Simulation summary

| formula | space group | case | theory | remark | defect formation energy [eV] |
|---|---|---|---|---|---|
| AlB2-type YB2 | - | neutral yttrium vacancy, Y-rich case, periodic cell with 24 atoms | MACE-MPA-0 (machine-learned potential) | - | 3.71 |
| delafossite AgInO2 | R-3m | neutral interstitial fluorine atom, vs. pure elements, 28 atoms/cell | SevenNet-l3i5 (machine-learned potential) | - | -1.45 |
| GeSb2S4 | R3m | neutral Ge-on-Sb antisite (site 1 of 2), 28-atom cell, from the pure elements | r²SCAN+rVV10 | - | -0.06 |
| TiNiGe | Pnma | neutral nickel vacancy, vs. pure elements, 24 atoms/cell | PET-OMat-S (machine-learned potential) | - | 1.42 |
| PbB2SnO6 | R-3 | neutral lead antisite on the tin site, vs. pure elements, 40 atoms/cell | PBE | doubtful: it includes the strain energy of another functional's geometry | 2.79 |
| Mg2SnGeO6 | R3 | neutral tin vacancy, vs. pure elements, 40 atoms/cell | r2SCAN | - | 10.90 |
| WSeTe | Cm | neutral interstitial copper atom, vs. pure elements, 24 atoms/cell | rVV10 | - | 1.75 |
| ZnGa2S2Se2 | Cmm2 | neutral interstitial hydrogen atom, vs. pure elements, 28 atoms/cell | PBEsol | doubtful: it includes the strain energy of another functional's geometry | 1.71 |